{"formula": "Ru7Ba2O18", "sg": "P-1, no. 2", "case": "(010) surface plane", "xc": "r²SCAN", "E_ads (CO, metal/metalloid ion site) [eV]": -1.20}
{"formula": "MgY3ONSe3", "sg": "P21/m, no. 11", "case": "(112) surface plane", "xc": "r²SCAN+rVV10", "surface energy σ [J/m2]": 0.8}
{"formula": "B5AsP4", "sg": "I-4, no. 82", "xc": "r²SCAN+rVV10", "cell volume per atom [Å³ per atom]": 12}
{"formula": "CrGa2S4", "sg": "C2/m, no. 12", "xc": "r²SCAN+rVV10", "D_calc [g/cc]": 3.77, "formation energy with respect to competing phases [meV/atom]": 62, "cohesive energy [eV/atom]": 4.00, "experiment": "CrGa2S4 (spinel, Fd-3m): density 4.31 g/cm³ (X-ray density)"}